r²SCAN gives cubic HfMn$_3$Rh$_4$ (Im$\bar{3}$m) a magnitude of m$_s$(Hf) with SOC of 0.17 Bohr magnetons, a magnitude of m$_s$(Mn) with SOC of 3.93 Bohr magnetons, a magnitude of m$_s$(Rh) with SOC of 0.52 Bohr magnetons and a total m$_s$ (with SOC) of 13.47 μB per formula unit.